[HSE06] 2H-AlN, Vac_N-Hf_Al, charge -1, spin 1/2, about C1 symmetry, nucleus: N with 4 Al at 1.87 to 1.96 Å, 3.53 Å from the atom with the most spin, mean of 2 alike: principal ¹⁴N hyperfine value (smallest in size) = 22.0 MHz, principal ¹⁴N hyperfine value (middle in size) = 22.2 MHz, principal ¹⁴N hyperfine value (largest in size) = 29.7 MHz, core-polarization part of the isotropic ¹⁴N hyperfine coupling = -2.10 MHz